compound & space group & functional & result & experiment \\
\hline
Zr3NiRhCuAl3 & P-6 & DFT-r2SCAN & calculated bandgap 0.00 eV & - \\
CsLiOsCl$_6$ & P312 & r2SCAN+rVV10 & ΔE$_f$ -1.37 eV per atom & - \\
C$_{14}$H$_{12}$O$_8$SZn & P2/c & DFT-HSE06 & calculated lowest direct bandgap 4.37 eV; calculated E$_{gap}$ with SO coupling 4.37 eV & - \\
SrC & C2/m & r2SCAN+rVV10 & plasma energy ħω_p 3.04 eV; RMS Fermi velocity 4.18 ×10⁵ m/s; ρ·λ 23.5 ×10⁻¹⁶ Ω m²; min. plasma freq. 1.25 eV; maximum plasma energy ħω_p 3.96 eV; ρλ product along the best axis 14.8 ×10⁻¹⁶ Ω m² & - \\
MgIr2Si & P4/mmm & DFT-r2SCAN & cell volume per atom 14.0 Å³ per atom & - \\
KCrSn2Br8 & P-1 & r2SCAN+U+rVV10 & occupation n_5p per Sn atom 1.5; occupation n_4p per Br atom 5.4; centre of gravity of the occupied Br 4p states with respect to the top of the valence band -2.08 eV & - \\
Na$_3$Ag$_3$CdCl$_8$ & R-3m & DFT-r2SCAN & effective mass of electrons 0.40 m_e & - \\
KThCl$_5$ & C2/c & r2SCAN+rVV10 & hole effective mass along the b axis 5.5 m_e; hole effective mass m$_h$* at 4° from [100] 10 m_e; hole effective mass at 4° from the c* axis 49 m_e & - \\
Fe$_2$CoRh & P4/mmm & DFT-r2SCAN & real part of the dielectric function at 633 nm 3.4; optical dielectric constant (imaginary part, 633 nm) 22 & - \\
Sr(IO$_3$)$_2$ & P-1 & DFT-r2SCAN & ΔE$_f$ -1.14 eV per atom & formation enthalpy -1060 kJ/mol, or -1.221 eV/atom (triclinic) \\
VMo$_2$CoP$_4$ & P-3m1 & DFT-r2SCAN & occupation n_3d per V atom 4.1; centroid of the occupied V 3d PDOS (E$_F$ = 0) -2.21 eV; occupation n_4d per Mo atom 5.4; centroid of the occupied Mo 4d PDOS (E$_F$ = 0) -3.35 eV; occupation n_3d per Co atom 8.0; centroid of the occupied Co 3d PDOS (E$_F$ = 0) -2.40 eV & - \\
Cu$_3$GeSe$_2$S$_2$ & Fmm2 & DFT-r2SCAN & occupation n_3d per Cu atom 9.7; centroid of the occupied Cu 3d PDOS (E$_F$ = 0) -2.22 eV; occupation n_4s per Ge atom 1.3; centroid of the occupied Ge 4s PDOS (E$_F$ = 0) -10.11 eV; occupation n_4p per Ge atom 2.2; occupation n_4p per Se atom 4.6 & - \\